First-principles data

* Ni2Cu (C2/c): PBEsol+DMFT maximum dynamically screened moment of a d shell in the paramagnetic state 0.308 μ_B, maximum instantaneous local moment of a d shell 1.016 μ_B, quasiparticle mass enhancement 2.259
* rhombohedral bismuth ferrite, tellurium replacing iron, 1-in-8 replacement: PBEsol+DMFT maximum dynamically screened moment of a d shell in the paramagnetic state 4.731 μ_B, maximum instantaneous local moment of a d shell 4.756 μ_B